{"compound": "a free-standing (001) film of 6 cation layers cut from polar orthorhombic (Pca21) ZrO2", "system": "polar axis c, 1×2 cell, with 2 × (OH⁻ added on the positive face and H⁺ added on the negative face), doped with 1 Ca for Zr and 1 O vacancy per 53 Å² cell, dopants in the middle layers", "method": "LDA on r2SCAN+rVV10 geometries", "remark": "not checked against measurements; includes a rearrangement of a face", "doping energy per Ca atom, rock-salt CaO source and m-ZrO2 sink [eV per Ca]": -0.036}